{"formula": "interstitial Cl in amorphous In-Ga-Zn oxide (In:Ga:Zn = 3:2:1)", "case": "charge -1, as a chloride ion, with Cl bonded to In at 2.60 Å, In at 2.69 Å", "xc": "DFT-r2SCAN", "remark": "a learned potential made the glass", "highest harmonic wavenumber of the defect's atoms, with the host held [cm-1]": 235, "Bader charge of that Cl [e]": -0.69}
{"formula": "O interstitial defect in amorphous InGaZnO4", "case": "charge -2, as an oxide ion, with O bonded to Zn at 1.91 Å, Zn at 1.95 Å, In at 2.12 Å", "xc": "DFT-r2SCAN", "remark": "a learned potential made the glass", "highest harmonic wavenumber of the defect's atoms, with the host held [cm-1]": 579, "Bader charge of that O [e]": -1.27}